{"compound": "Cl3H4NPb", "space_group": "R3, No. 146", "system": "P = 12 GPa", "method": "DFT (r2SCAN)", "wavenumber of the lowest-lying optical phonon at the Brillouin zone centre (negative if imaginary) [cm⁻¹]": 75.23, "⟨ε∞⟩": 4.032, "static refractive index n(0) averaged over directions": 2.008, "birefringence n∥ − n⊥ relative to the optic axis": -0.078}
{"compound": "ordered Mo0.4W0.6N", "space_group": "P-6m2, No. 187", "method": "PET-MAD-S 1.6 (machine-learned potential)", "bulk elastic modulus [GPa]": 317}
{"compound": "AlCuInLiSe4", "space_group": "I-4, No. 82", "method": "DFT (r2SCAN)", "V/N [Å3/atom]": 24}
{"compound": "ordered ZnSe0.75Te0.25", "space_group": "P3m1, No. 156", "method": "PBEsol+D3(BJ)", "direction-averaged hole mass mh (harmonic mean) [m_e]": 0.234}
{"compound": "ordered Sc0.25In0.5Al0.25N", "space_group": "Amm2, No. 38", "method": "DFT (PBEsol)", "remark": "doubtful", "direction-averaged hole mass mh (harmonic mean) [m_e]": 1.178}
{"compound": "ordered K0.4Li0.6I", "space_group": "C2/m, No. 12", "system": "+3.6% shear, axes [001] and [010]", "method": "MACE-MPA-0+D3(BJ) (machine-learned potential)", "strain energy Es [meV/atom]": 1.068, "shearing stress [GPa]": 0.288}
{"compound": "O4W2Zn", "space_group": "Fd-3m, No. 227", "system": "(111) in-plane biaxial strain of -1.5%", "method": "DFT (r2SCAN)", "V/N [Å3/atom]": 11}
{"compound": "Ga2AlAs3", "space_group": "P-3m1", "method": "DFT (PBEsol)", "wavenumber of the lowest-lying optical phonon at the Brillouin zone centre (negative if imaginary) [cm⁻¹]": 64.74}